DFT results

Q: What does ωB97X-D3(BJ) give for the gas-phase reaction MoH2Cp2 + cyclo[OSiH2OSiH2OSiH2] → MoH(OSiH2OSiH2OSiH3)Cp2 (second reactant: a molecular model of a siloxane ring of three Si; surface modeled: silica)?
A: The length of the first reactant's molybdenum–hydrogen bond undergoing reaction is 1.67 Å, the Mo-H Mayer BO (reacting bond, reactant 1) is 0.84, the Hirshfeld charge of Mo in the first reactant is 0.35 e, the internuclear distance of the reacting Si–O bond in the second reactant is 1.64 Å, the Mayer bond index for the Si-O bond that reacts in the second reactant is 1.11 and the Hirshfeld charge of the reacting Si atom in the second reactant is 0.51 e.

Q: What does ωB97X-D3(BJ) give for gaseous MoH⁻ (quintet, anion of: molybdenum monohydride) (remark: a ground state's spin is unsure)?
A: The interatomic distance d(Mo-H) is 1.769 Å.

Task: estimate the ωB97X-D3(BJ) result for the reactant complex of the gas-phase reaction MoH2Cp2 + Si(OH)(OSiH3)3 → MoH(OSi(OSiH3)3)Cp2 + H2 (singlet; second reactant: a molecular model of a lone silanol; surface modeled: silica).
Answer: Mo–H distance (bond broken in the reaction) 1.67 Å, Mo-H MBO (bond broken on reaction) 0.81, H–O distance (bond broken in the reaction) 0.98 Å, H-O MBO (bond broken on reaction) 0.86, Mo-O bond distance (bond that forms during the reaction) 3.61 Å and Mayer bond order of the new Mo–O bond made by the reaction 0.00

Q: What does ωB97X-D3(BJ) give for the gas-phase ligand exchange MoH2Cp2 + SiH2I2 → MoHCp2I + SiH3I?
A: The length of the first reactant's molybdenum–hydrogen bond undergoing reaction is 1.67 Å, the Mo-H Mayer BO (reacting bond, reactant 1) is 0.84, the Hirshfeld charge of Mo in the first reactant is 0.35 e, the internuclear distance of the reacting Si–I bond in the second reactant is 2.41 Å, the Mayer bond index for the Si-I bond that reacts in the second reactant is 1.18 and the charge on the silicon centre in the second reactant by Hirshfeld partitioning is 0.24 e.

Q: What does ωB97X-D3(BJ) give for the gas-phase silylation MoH2Cp2 + Si2H6 → MoH(SiH3)Cp2 + SiH4?
A: The length of the first reactant's molybdenum–hydrogen bond undergoing reaction is 1.67 Å, the Mo-H Mayer BO (reacting bond, reactant 1) is 0.84, the Hirshfeld charge of Mo in the first reactant is 0.35 e, the d(Si–Si) of the reacting bond in the second reactant is 2.33 Å, the Mayer bond order for the Si-Si bond of the second reactant that undergoes reaction is 0.95 and the Hirshfeld charge of the reacting Si atom in the second reactant is 0.2 e.

Task: estimate the ωB97X-D3(BJ) result for the gas-phase reaction MoH2Cp2 + SiH3OSiOSiH3 → MoH(SiH(OSiH3)2)Cp2 (second reactant: a molecular model of a twofold Si, which is a silylene; surface modeled: silica).
Answer: length of the first reactant's molybdenum–hydrogen bond undergoing reaction 1.67 Å, Mo-H Mayer BO (reacting bond, reactant 1) 0.84 and Hirshfeld charge of Mo in the first reactant 0.35 e

Q: What does ωB97X-D3(BJ) give for the gas-phase reaction MoH2Cp2 + SiF(OSiH3)3 → MoHCp2F + SiH(OSiH3)3 (second reactant: a molecular model of a fluoride; surface modeled: silica)?
A: The length of the first reactant's molybdenum–hydrogen bond undergoing reaction is 1.67 Å, the Mo-H Mayer BO (reacting bond, reactant 1) is 0.84, the Hirshfeld charge of Mo in the first reactant is 0.35 e, the internuclear distance of the reacting Si–F bond in the second reactant is 1.58 Å, the Mayer bond index for the Si-F bond that reacts in the second reactant is 1.22 and the Hirshfeld charge of the reacting Si atom in the second reactant is 0.63 e.